Simulation summary

r2SCAN+rVV10//rev-vdW-DF2 gives surface-bound SiF$_{3}$I on silicon-terminated Mo$_{3}$Si(110) (remark: the same calculation in rev-vdW-DF2 missed its lab check) a binding energy to the surface (negative if bound) of -0.53 eV and a formation energy (gas-phase reference states: HF, SiH$_{4}$, HI, H$_{2}$) of -5.26 eV.
HSE06 on r2SCAN+rVV10 geometries predicts that 2L HfSe$_{2}$ with antiparallel AbC-AcB stacking order (compressed along the stacking direction at 1 GPa, stacking written bottom first, anions in caps) (remark: not checked against measurements) has a VBM at Γ relative to the vacuum level above of -6.029 eV, a contribution of layer 1 from the bottom to the valence band maximum of 72 %, a contribution of layer 2 from the bottom to the valence band maximum of 28 %, an E$_{CBM}$(M) − E$_{vac}$ (top side) of -4.814 eV, a wavefunction weight on layer 1 from the bottom at the conduction band edge E$_{c}$ of 14 % and a wavefunction weight on layer 2 from the bottom at the conduction band edge E$_{c}$ of 86 %.
r2SCAN ΔSCF on r2SCAN+rVV10 geometries predicts that an N atom (in C12H31N4W; bonded to C and W; N-C 1.43 Å, N-W 1.76 Å) of reacted W(NtBu)2(NMe2)2 (turned into C12H31N4W (with H from the slab, on O)) on (0001) surface of α-quartz (SiO$_{2}$) with 9.7 geminal silanol groups per nm² (coverage 0.70 × 10¹⁴ cm⁻²) (remark: not checked against measurements; other products may be lower) has a core-level N 1s binding-energy shift (relative to N bonded to C and W in gaseous W(NtBu)2(NMe2)2) of 0.00 eV, an initial-state part of the N 1s shift (relative to N bonded to C and W in gaseous W(NtBu)2(NMe2)2) of 0.63 eV and a final-state (screening) part of the N 1s shift (relative to N bonded to C and W in gaseous W(NtBu)2(NMe2)2) of -0.63 eV.
PBEsol + transition-state theory with r2SCAN vibrations gives aluminum-on-tungsten-site plus tungsten monovacancy pair in Al$_{5}$W in P6$_{3}$22, no. 182 (remark: the same calculation in r2SCAN missed its lab check on diffusion in compounds; its lowest form is Al vacancy plus 2 × Al on W's site) a log10 of the defect diffusivity in the basal plane in cm²/s at 300 °C of -38.0.
DFT-PBEsol predicts that the band of the rock of CH3 bonded to N (the highest in wavenumber of 3 such; one mode per cell) at the reacting site after the step Ge-H* + SiMe3(NMe2) → Ge-NMe2* + SiHMe3 on H-saturated Ge(100)-2×1 (two H per dimer, one on each Ge) (simulation cell of 1.3 nm²) (remark: the product may have lower forms) has a harmonic normal-mode frequency of 1206 cm^-1.
DFT-HSE06 predicts that the Sn$_\text{Cu}$ defect in cuprite (copper(I) oxide) has a max. stable charge state q of 1 e.
CCSD(T)//PBE0-D3(BJ) predicts that the gas-phase reaction PI3 + H2O → PI2(OH) + HI (remark: not checked against measurements) has an enthalpy of reaction at 298 K of 4.2 kJ mol⁻¹.
r2SCAN-D4//PBE0-D3(BJ) gives the gas-phase reaction Al(Me-amd)Cl2 → Al(CH3NC(CH3)NCH2)Cl2 + H (Me-amd: N,N'-dimethylacetamidinate) (remark: not checked against measurements) an enthalpy of reaction at 298 K of 347.0 kJ mol⁻¹.